{"formula": "surface reaction TaI5(ads) + SiH3(ads) → TaI4(ads) + SiH3I(ads) on Si-terminated TaSi2(10-12)", "xc": "harmonic transition-state theory on rev-vdW-DF2", "remark": "this method missed its lab check on barriers; close to its periodic image, so may depend on the cell's size; the barrier may be far too high, as the path may not begin at the reactant's lowest pose; further bonds break past the saddle", "log10 of the site-normalized forward rate constant in s⁻¹ at unit coverages, 200 °C": 1.0, "log10 of the site-normalized forward rate constant in s⁻¹ at unit coverages, 300 °C": 3.1, "log10 of the site-normalized forward rate constant in s⁻¹ at unit coverages, 400 °C": 4.6, "log10 kb (s⁻¹ per site, unit coverages) at 300 °C": 2.7}
{"formula": "F on O's site in amorphous In-Ga-Zn oxide (In:Ga:Zn = 2:1:3)", "case": "at an O site originally bonded to Ga at 1.78 Å, Zn at 1.88 Å, Zn at 1.97 Å, Fermi level at the conduction band minimum, against ½F2 and ½O2", "xc": "r2SCAN", "remark": "a learned potential made the glass; not checked against measurements; one site in one model; in a larger cell the conduction band may take its electrons", "formation energy at charge -1 [eV]": 0.52}
{"formula": "formation of trigonal bipyramidal [ReO2Cl2(OH)] (singlet) from distorted octahedral [ReO2Cl2(OH)(H2O)] (singlet) in water", "case": "balanced by liquid water", "xc": "r²SCAN-D4/SMD//B3LYP-D4 with no outer waters", "remark": "not checked against measurements", "change in standard Gibbs free energy at 25 °C [kJ mol⁻¹]": 22.0}
{"formula": "gaseous ReO2(NMe2)", "case": "name: (dimethylamido)dioxorhenium", "xc": "binary-encounter-Bethe (BEB) theory on Hartree-Fock orbitals with an ωB97M-V threshold", "remark": "not checked against measurements; Hartree-Fock's electronic state may differ from DFT's", "total cross section for ionization by electron impact at 10 eV [Å²]": 0.235, "total cross section for ionization by electron impact at 12 eV [Å²]": 0.603, "total cross section for ionization by electron impact at 15 eV [Å²]": 1.50, "total cross section for ionization by electron impact at 20 eV [Å²]": 4.07, "total cross section for ionization by electron impact at 30 eV [Å²]": 8.48, "total cross section for ionization by electron impact at 50 eV [Å²]": 12.5}
{"formula": "gaseous SrF2", "case": "name: strontium difluoride", "xc": "ωB97X-D3(BJ)", "Hirshfeld atomic charge of Sr [e]": 1.03, "Hirshfeld (stockholder) charge of each F atom [e]": -0.52}
{"formula": "Mo", "sg": "Im-3m", "case": "in tension along [100], other stresses relaxed", "xc": "r2SCAN", "length of the most stretched Mo–Mo bond at 0% tensile strain [angstrom]": 3.151, "length of the most stretched Mo–Mo bond at 1% tensile strain [angstrom]": 3.183, "length of the most stretched Mo–Mo bond at 2.5% tensile strain [angstrom]": 3.230, "length of the most stretched Mo–Mo bond at 5% tensile strain [angstrom]": 3.309, "length of the most stretched Mo–Mo bond at 7.5% tensile strain [angstrom]": 3.388, "length of the most stretched Mo–Mo bond at 10% tensile strain [angstrom]": 3.467}
{"formula": "gaseous Nb(NtBu)(NMe2)3", "case": "from the crystal with space group R-3, 2 formula units per primitive cell, an ordered model of a disordered crystal", "xc": "rev-vdW-DF2", "permanent electric dipole moment (μ) [D]": 0.94, "lowest harmonic vibrational wavenumber [cm⁻¹]": 19, "d_avg(Nb–N) [angstrom]": 1.956}
{"formula": "amorphous In-Ga oxide (In:Ga = 3:1)", "case": "In atom (with a share of the trapped electrons; neighbours O at 2.11, 2.12, 2.17 and 2.19 Å; nearest metal Ga at 2.91 Å; 2.16 Å from the defect) at an O vacancy (charge 0; the missing O was bonded to 2 In and 1 Ga; nearest metals Ga at 1.6 Å, In at 2.2 Å, In at 2.6 Å, Ga at 3.0 Å and In at 3.6 Å)", "xc": "r2SCAN", "remark": "not checked against measurements; a learned potential made the glass; with the core hole its sign may differ", "In 1s BE shift (initial state only) vs. mean In BE of the defect-free film [eV]": 0.11, "initial-state In 1s core-level binding energy shift relative to the same atom in the defect-free structure [eV]": -0.02}